First-principles data

crystal  case  functional  remark  ¹⁷O C_Q [MHz]
a-InGaZnO₄ at a low density of 5.53 g/cm³  O atom (bonded to 2 In and 1 Zn; 3.16 Å from the defect) at an O vacancy holding two H (charge 0; as two H on metals; the missing O was bonded to 3 In and 1 Ga; nearest metals Ga at 1.9 Å, In at 2.3 Å, In at 2.4 Å, In at 2.8 Å and In at 3.6 Å)  HSE06 on r2SCAN geometries  such values missed their lab check; a learned potential made the glass; includes a lasting rearrangement of the glass  5.67